First-principles data

Calculations on triclinic Au3 Cu1 Ir4 Ni2 Pt6 (space group P1) (external pressure of 1.5 GPa) with HSE yield an electronic density of states near the Fermi level (within about 0.4 eV) of 0.653 states/eV per atom.
With mTASK, we obtain for monoclinic ordered Ta₀.₅Nb₀.₅Pd₃ (space group P2₁/m) an electronic density of states near the Fermi level (within about 0.4 eV) of 0.480 states/eV per atom.